{"formula": "CsPbInCl₆", "sg": "P312", "case": "under biaxial strain of -1.5% in the (0001) plane", "xc": "HSE06", "cell length a [angstrom]": 7.103, "c [angstrom]": 7.697, "D_calc [g cm⁻³]": 3.296, "mean nearest-neighbor separation [angstrom]": 2.683, "minimum distance from Cl to its nearest neighbors [angstrom]": 2.534, "maximum distance from Cl to its first-shell neighbors [angstrom]": 2.534}
{"formula": "Al₂Te₂ClBr", "sg": "Cm", "xc": "vdW-DF-cx", "electron band mass [m_0]": 0.36}